Computed values

- Al2AsSb (R3m): PBEsol formation energy -0.2 eV per atom
- tantalum ruthenium oxide TaRuO₄ (Cmmm): PBEsol formation energy -2.0 eV per atom
- wurtzite SiGe: LDA (remark: doubtful: it includes the strain energy of another functional's geometry) formation energy 0.0 eV per atom
- potassium titanium tungsten oxide K₂TiWO₆ (Amm2): r2SCAN formation energy -2.6 eV per atom